DFT results

C10H10Cl4MnN2 in C2/c, no. 15
functional: r2SCAN+SOC
orbital moment of Mn with magnetisation in the [1 0 0.30] direction: 0.005 μ_B
μ_orb of Mn (spins ∥ b): 0.004 μ_B

amorphous Sc2O3 on InGaAs2
functional: r2SCAN meta-GGA
remark: a learned potential made the glass; this method failed its lab check
density of the insulating layer: 3.718 g/cm3
ε_inf (insulator): 4.258

La2Ir2Zn3 in C2/m, no. 12
functional: r2SCAN meta-GGA
magnitude of C_Q(Ir): 721 MHz
position of the highest-frequency peak in the iridium NQR spectrum: 386 MHz

I41md NbAs(001) on P63/mmc BN(0001)
functional: r2SCAN+rVV10
remark: this method failed a lab check: work of separation
work of separation: 0.37 J/m²

CuNb13O33 in C2/m, no. 12, Nb on the Cu site (NbCu)
functional: DD-RSH-CAM
remark: By its imaginary polar vibration the perfect crystal would distort at 0 K, and these numbers are for the undistorted form
(4+/3+) defect level above the top of the valence band: 1.74 eV
(4+/3+) defect level below the bottom of the conduction band: 1.27 eV

MgHgTe2 in P-4m2
functional: r2SCAN+rVV10
square root of the per-axis mean-square displacement (MSD) of Mg at 0 K: 0.065 Å
square root of the per-axis mean-square displacement (MSD) of Hg at 0 K: 0.048 Å
square root of the per-axis mean-square displacement (MSD) of Te at 0 K: 0.044 Å

Ruddlesden-Popper K3Zn2F7, native Zn interstitial (Zn_i), at the defect's most favorable μ limit
functional: r2SCAN with HSE06 band edges
remark: further charges may be stable
formation energy ΔE_f with the Fermi level at the center of the bandgap: 1.36 eV

B-Nb2O5, O-site vacancy (VO), Wyckoff position 8f (0.11, 0.45, 0.97), at the chemical potential limit most favorable to the defect
functional: r2SCAN with HSE06 band edges
remark: further charges may be stable
formation energy ΔE_f with the Fermi level at the center of the bandgap: -1.22 eV

iron-nickel-boron metallic glass (69 at.% Fe, 16 at.% Ni and 15 at.% B)
functional: r2SCAN meta-GGA
remark: a learned potential made the glass
elastic modulus: 147.638 GPa

P63/mmc RhTe(10-11) on Cmcm La3TaO7(110)
functional: r2SCAN+rVV10
interfacial dipole shift: 2.29 eV

HoMoB4 in Pbam, no. 55, B-site vacancy (VB), 4h position, fractional coordinates 0.21, 0.81, 0.5
functional: HSE06 hybrid DFT
remark: 4f levels left out
(+/0) defect level above the top of the valence band: 0.19 eV
(+/0) defect level below the bottom of the conduction band: 0.32 eV

CoPd2 in Immm, no. 71
functional: r2SCAN+SOC
μ_orb of Pd (spins ∥ b): 0.029 μ_B
Pd orbital magnetic moment (spin quantization axis along c): 0.026 μ_B

Ba4CrNb3O12 in Im-3m
functional: r2SCAN meta-GGA
Curie temperature T_C: 435 K
magnetic transition temperature (MFA): 509 K
Weiss temperature: 509 K

CdS in P63mc, electrons
functional: HSE06+SOC
absolute Seebeck coefficient S(T = 600 K) at doping level N = 1e+20 cm⁻³: -54 μV K⁻¹

pyrochlore Y2Ti2O7, at the r2SCAN geometry
functional: evGW0
computed minimum direct energy gap: 5.08 eV

amorphous La2Si2O7, interstitial Ag, mean over sites
functional: HSE06 hybrid DFT
remark: this method failed its lab check; a learned potential made the glass; the carrier often lies away from the defect
(3+/2+) defect level above the top of the valence band: 1.60 eV
(3+/2+) defect level below the bottom of the conduction band: 4.23 eV
(3+/+) defect level above the top of the valence band: 1.25 eV
(3+/+) defect level below the bottom of the conduction band: 4.58 eV

MnIn2SbO8 in Cmmm
functional: r2SCAN meta-GGA
magnon stiffness constant D: 177 meV Å²
micromagnetic exchange constant: 1.0 pJ/m

Sc4Au3Ge in R-3m, no. 166
functional: r2SCAN meta-GGA
C44: 13.3 GPa
C14: -1.8 GPa

SrNb2O6 in P2_1/c, no. 14, native Nb interstitial (Nb_i), at the defect's most favorable μ limit
functional: r2SCAN with HSE06 band edges
remark: further charges may be stable
defect formation energy at the valence band maximum (q = +5): -16.16 eV
defect formation energy at the valence band maximum (q = +4): -12.55 eV
defect formation energy at the valence band maximum (q = +3): -9.30 eV
defect formation energy at the valence band maximum (q = +2): -5.62 eV
defect formation energy at the valence band maximum (q = +1): -1.78 eV

Ca2NiRh in R3m, no. 160
functional: r2SCAN+SOC
MAE per unit volume: 0.041 MJ/m³
magnetic anisotropy ΔE: 0.013 meV per magnetic atom

SrIrSn2 in Cmcm, no. 63, 193Ir Mössbauer effect
functional: r2SCAN meta-GGA
quadrupole splitting (QS) at the Ir site: -1.51 mm/s
main component V_zz of the EFG tensor at Ir: -9.77 ×10²¹ V/m²
EFG asymmetry parameter η at the Ir site: 0.16

BaPt3Si in P4mm, no. 99
functional: r2SCAN meta-GGA
hyperbolic window width: 0.00 eV

Sr2Cu4AuGe3 in P-4m2, 197Au Mössbauer spectrum
functional: r2SCAN meta-GGA
quadrupole splitting (QS) at the Au site: 2.05 mm/s
main component V_zz of the EFG tensor at Au: 19.3 ×10²¹ V/m²
EFG asymmetry parameter η at the Au site: 0.00

KNiGa2(PO4)3·2H2O in C2/c, at 300 K
functional: r2SCAN+U
4ph percentage of the scattering rate of heat-carrying modes: 24